Simulation summary

Calculations on an O atom (bonded to 1 In, 1 Ga and 1 Zn at 1.82 to 2.10 Å) (the higher in coupling of 2 such) in amorphous InGaZnO4 (defect-free, quenched sample 5) with r²SCAN (remark: such values missed their lab check; a learned potential made the glass) yield a ¹⁷O quadrupole coupling constant (C_Q) of 5.82 MHz and an electric-field-gradient (EFG) asymmetry η of 0.60.